Computed values

With HSE06, we obtain for Ge3C (space group P3m1) a mean density of states in a window of roughly ±0.2 eV centred on EF of 0.146 states/eV per atom.
With PBEsol+SOC, we obtain for ScTiO (space group P4/nmm) a mean density of states in a window of roughly ±0.2 eV centred on EF of 0.769 states/eV per atom.
Calculations on the Ti-V-Al compound TiVAl2 (space group P4/mmm) with LDA yield a mean density of states in a window of roughly ±0.2 eV centred on EF of 0.725 states/eV per atom and a mean carrier speed at the Fermi energy of 3.286 10⁵ m/s.
Calculations on the Ta-Mn compound Ta2Mn (space group P2_1/m) with HISS yield a mean density of states in a window of roughly ±0.2 eV centred on EF of 0.600 states/eV per atom.
Calculations on the V-Pd compound V2Pd (space group Fmmm) with LDA yield a mean density of states in a window of roughly ±0.2 eV centred on EF of 1.022 states/eV per atom and a mean carrier speed at the Fermi energy of 3.144 10⁵ m/s.
Calculations on the Ba-Au-Zn compound Ba2Au2Zn (space group Immm) (cell parameters taken from Ba2Rh2Zn) with r2SCAN yield a mean density of states in a window of roughly ±0.2 eV centred on EF of 0.499 states/eV per atom, a Drude plasma energy ħω_p averaged over directions of 3.676 eV and a direction-averaged resistivity scaling figure of merit (ρ0λ) of 21.07 10⁻¹⁶ Ω m².
Calculations on the Zr-Ni-Cu compound Zr4NiCu3 (space group P4/mmm) with WC+SOC yield a mean density of states in a window of roughly ±0.2 eV centred on EF of 1.240 states/eV per atom.
With WC, we obtain for the Rh-Pd-Cu-Al compound RhPdCuAl (space group F-43m) (biaxially strained by +2% in the (111) plane) a mean density of states in a window of roughly ±0.2 eV centred on EF of 0.282 states/eV per atom and a mean carrier speed at the Fermi energy of 6.202 10⁵ m/s.